DFT results

transition-state theory on optB88-vdW//r²SCAN+rVV10 run on clean (0001) facet of Ru, reaction Ru(EtCp)2 → C14H17Ru* + H* (by C-H scission; Ru(EtCp)2 = bis(ethylcyclopentadienyl)ruthenium) at a full inhibitor layer of (dimethylamino)trimethylsilane (bound by SiMe3(NMe2) → SiC5H14N* + ½ H2; 1.9 per nm²), A = 1.57 nm², P = 10 Pa (remark: not checked against measurements; from a constrained structure, not a true saddle; the inhibitors move aside, over an unknown barrier; the top may be a constrained point on the way into the layer; with estimated vibrations) finished: common logarithm of the forward reaction rate coefficient (per second, from the adsorbed state) at 250 °C = 7.7, log10 of the rate constant of the reverse reaction in s⁻¹ at 250 °C = 8.3
transition-state theory on optB88-vdW//r²SCAN+rVV10 run on bare Cu(111), reaction Hf(NMe2)4 → C8H23HfN4* + H* (by C-H scission; Hf(NMe2)4 = tetrakis(dimethylamido)hafnium) at a full inhibitor layer of octylphosphonic acid (bound by OctPO3H2 → PC8H18O3* + ½ H2; 5.4 per nm²), less one molecule per cell,, 1.48 nm² cell, gas at 10 Pa (remark: not checked against measurements; from a constrained structure, not a true saddle; the inhibitors move aside, over an unknown barrier; the reference layer relaxed to a lower form; with estimated vibrations) finished: common logarithm of the forward reaction rate coefficient (per second, from the adsorbed state) at 250 °C = -37.4
transition-state theory on optB88-vdW//r²SCAN+rVV10 run on product state of Ru(chd)(CO)3 → Ru(chd)(CO)2* + CO on amorphous Al2O3 with 7.2 OH per nm², H2 adsorbed, A = 1.11 nm², P = 10 Pa (remark: not checked against measurements; one patch of a glass that a learned potential made; the slab has a lower form) finished: log10 of the fractional coverage of physisorbed or chemisorbed intact molecules in equilibrium with the gas at 250 °C, not counting reactions = -7.7
transition-state theory on HSE06-D3(BJ)//r²SCAN+rVV10 run on amorphous HfO2 with 6.7×10¹⁴ OH/cm², reaction [C7H8N]* + HfCl4 → Cl* + [C7H8N]HfCl3 at a full inhibitor layer of p-toluidine (bound by toluidine + OH* → C7H8N* + H2O; 4.2 per nm²), A = 1.19 nm², P = 10 Pa (remark: not checked against measurements; one patch of a glass that a learned potential made; with estimated vibrations) finished: Ea for desorption of the gaseous product (Arrhenius, 250 °C) = 0.82 eV, lg(k_des/s⁻¹) for gaseous product desorption, T = 250 °C = 12.2
RPBE//r²SCAN+rVV10 run on TiN(111), with a full layer of O in the places of the next N, and H on one O in three, tricarbonyl(2,3-dimethylbutadiene)ruthenium adsorbed, 0.93 nm² cell (remark: not checked against measurements) finished: E_ads of the molecule (negative = bound) = 0.26 eV
transition-state theory on HSE06-D3(BJ)//r²SCAN+rVV10 run on amorphous SiO2 with 4.1×10¹⁴ OH/cm², reaction O-H* + Mo(MeCp)(CO)2(NO) → O-Mo(CO)2(NO)* + MeCpH (Mo(MeCp)(CO)2(NO) = dicarbonyl(methylcyclopentadienyl)(nitrosyl)molybdenum) at a full inhibitor layer of acetic acid (bound by AcOH + OH* → C2H3O2* + H2O; 3.4 per nm²), A = 1.45 nm², P = 10 Pa (remark: not checked against measurements; one patch of a glass that a learned potential made; the slab has a lower form; with estimated vibrations) finished: common logarithm of the forward reaction rate coefficient (per second, from the adsorbed state) at 250 °C = -13.1
transition-state theory on HSE06-D3(BJ)//r²SCAN+rVV10 run on Si(100)-(2×1), with one H on each dimer atom, carrying the product of Ru(PhEt)(Et-chd) → Ru(PhEt)* + Et-chd, reaction RuH(PhEt)* + H2 → RuH2(PhEt·H)*, A = 1.18 nm², P = 10 Pa (remark: not checked against measurements; a lower path may exist; the path runs on past a lower product; the precursor's own reaction is doubtful; the product can fall back, so it assumes a further step that takes 1 s; with estimated vibrations) finished: lg(r_net / s⁻¹) per site, competing pathways excluded, T = 150 °C = -20.6, lg(r_net / s⁻¹) per site, competing pathways excluded, T = 250 °C = -18.5, lg(r_net / s⁻¹) per site, competing pathways excluded, T = 350 °C = -17.1, lg(r_net / s⁻¹) per site, competing pathways excluded, T = 450 °C = -16.0
r²SCAN+rVV10 run on bare W(110), reaction Mo(cht)(CO)3 → C10H7MoO3* + H* (by C-H scission; Mo(cht)(CO)3 = tricarbonyl(cycloheptatriene)molybdenum) at a full inhibitor layer of ethanol (bound by EtOH → C2H5O* + ½ H2; 6.7 per nm²), less one molecule per cell,, 1.48 nm² cell (remark: not checked against measurements; the inhibitors move aside, over an unknown barrier; the reference layer relaxed to a lower form) finished: ΔEr for forming the adsorbed products from the non-interacting reactants = 0.63 eV
transition-state theory on r²SCAN+rVV10 run on clean (110) facet of Mo, triisobutylaluminium adsorbed on a full inhibitor layer of butanethiol (bound by BuSH → C4H9S* + ½ H2; 5.9 per nm²), A = 1.54 nm², P = 10 Pa (remark: not checked against measurements; with estimated vibrations) finished: log10 of the fractional coverage of physisorbed or chemisorbed intact molecules in equilibrium with the gas at 250 °C, not counting reactions = -9.6
transition-state theory on r²SCAN+rVV10 run on hydroxyl-covered hexagonal La2O3(0001) (OH coverage 10.0 nm⁻²), MoCl5 adsorbed on a full inhibitor layer of butanethiol (bound by BuSH + OH* → C4H9S* + H2O; 5.8 per nm²), A = 1.20 nm², P = 10 Pa (remark: not checked against measurements; the slab has a lower form; the surface has many forms, and lower ones may exist; with estimated vibrations) finished: log10 of the fractional coverage of physisorbed or chemisorbed intact molecules in equilibrium with the gas at 400 °C, not counting reactions = -9.6
r²SCAN+rVV10 run on bare cubic-phase TaN(100) with a distortion, reaction Mo(PhEt)2 → C16H19Mo* + H* (by C-H scission, on the surface's metal atoms; Mo(PhEt)2 = bis(ethylbenzene)molybdenum), 1.54 nm² surface unit cell (remark: a structure isn't fully relaxed; the ideal slab's distortion is peculiar to this cell) finished: dTS(C–H) of the bond cleaved in the reaction = 1.44 angstrom, TS imaginary frequency (lower bound) = 1251 cm^-1, ZPE contribution to the energy of the transition state measured from the separated reactants = -0.25 eV
transition-state theory on r²SCAN+rVV10 run on amorphous Ta2O5 with 4.7 OH/nm² after O-H* + Ru(dmpd)2 → O-Ru(dmpd)* + Hdmpd, reaction Ru(dmpd)* + H2 → RuH(dmpd)* + H* (with that H on an atom that held the fragment), A = 1.27 nm², P = 10 Pa (remark: not checked against measurements; a lower path may exist; an unconfirmed saddle; one patch of a glass that a learned potential made; the adsorbed and transition states count from slightly different forms of the surface; the precursor's own reaction is doubtful; the product can fall back, so it assumes a further step that takes 1 s; the slab has a lower form; with estimated vibrations) finished: lg(r_net / s⁻¹) per site, competing pathways excluded, T = 150 °C = -19.3, lg(r_net / s⁻¹) per site, competing pathways excluded, T = 250 °C = -17.5, lg(r_net / s⁻¹) per site, competing pathways excluded, T = 350 °C = -16.3, lg(r_net / s⁻¹) per site, competing pathways excluded, T = 450 °C = -15.5